1. V_N near the HfO₂/GaN(0001) interface, 6.2 Å into the GaN from interface 2, the N face, (000-1), of GaN against HfO2, at a site bonded to 4 Ga: TASK (remark: one site in one model; the same calculation in HSE06 missed its lab check) Hubbard U of the defect level, U_eff, with q = +2 as the middle charge state -0.21 eV, Hubbard U of the defect level, U_eff, with q = +1 as the middle charge state 2.72 eV, Hubbard U of the defect level, U_eff, with q = 0 as the middle charge state -0.01 eV
2. surface reaction NiCl₂_ad → NiCl_ad + Cl_ad on Si-terminated NiSi₂(111) in the presence of 7.8 coadsorbed H per nm², 1.15 nm² cell: r²SCAN+rVV10//rev-vdW-DF2 (remark: the same calculation in rev-vdW-DF2 missed its lab check on clean surfaces' barriers; an adsorbed state may be short-lived; the layer rearranges into a higher form than its reference, and a lower one may exist) reverse activation barrier from the separately adsorbed products 0.79 eV
3. missing oxygen atom with 2 added hydrogen atoms near the monolayer-WS₂/amorphous-HfO₂ interface, 1.1 Å into the amorphous HfO2 from interface 1: HSE06+D3(BJ) (remark: one site in one model; the passivant doesn't stay bonded at the defect; the defect moves or rebonds away from this site) total spin magnetization in charge state +4 0.00 μ_B
4. monoclinic HfO₂(001) fluorinated with 7.6 bridging F per nm², then with O replaced by 2 F at a density of 5.7 per nm², recoil ejection of F from the surface, kick along the outward normal to the F atom, which has 3 F-Hf bonds to the surface and lies 2.37 Å below the highest atom, 1.06 nm² cell at 0 K: PBEsol on r²SCAN geometries (remark: not checked against measurements) vertical dissociation energy for removing a neutral fluorine atom at fixed geometry 7.50 eV